Computed values

LAK on r2SCAN geometries gives an O atom (bonded to 2 In and 2 Zn; 3.41 Å from the defect) at an O vacancy holding one H (charge -1; as H on metal; the missing O was bonded to 1 In and 3 Zn; nearest metals Zn at 1.3 Å, In at 2.0 Å, Zn at 2.1 Å, Zn at 2.3 Å and Zn at 3.1 Å) in non-crystalline In-Zn oxide of metal composition In:Zn = 1:3 (remark: such values missed their lab check; a learned potential made the glass; it may ionize in a larger cell; metals trap two of the electrons, and in HSE06 such forms are almost never as stable as charge +1) a nuclear quadrupole coupling constant C_Q of ¹⁷O of -1.69 MHz.

ωB97X-D3(BJ) gives the AlH(C2H5)2 + SiH4 → AlH2(C2H5) + SiH3CH2CH3 ligand-exchange transition state in the gas phase (on the singlet potential energy surface) a breaking aluminum–carbon bond distance of 2.11 angstrom, a Mayer bond order of the breaking Al–C bond of 0.57, a breaking silicon–hydrogen bond distance of 1.68 angstrom, a Mayer bond order of the breaking Si–H bond of 0.44, a forming Al–H bond length of 1.66 angstrom and a MBO of the forming Al–H bond of 0.46.

HSE06 gives Hf on Si's site next to S on O's site in α-quartz SiO2 [P3221] (charge +1, spin 1/2, about C1 symmetry, nucleus: O with 1 Si at 1.61 Å and 1 Hf at 1.89 Å, 2.9 Å from the atom with the most spin) a p contribution to the site's PAW-sphere spin magnetisation of 0.013 electrons.

r2SCAN+rVV10 gives the ligand transfer F* + Ti(NMe2)4 → NMe2* + TiF(NMe2)3, which hands NMe2 to a top Hf atom (originally bonded to 6 F) on HfF4(100) facet (1.52 nm² supercell) a zero-point vibrational energy correction to the barrier from the adsorbed state of -0.02 eV, a zero-point contribution to the energy of the transition state above the separated reactants of 0.05 eV, a zero-point energy change upon adsorption prior to reaction of 0.07 eV and a change in zero-point energy from the separated reactants to the separated products of 0.04 eV.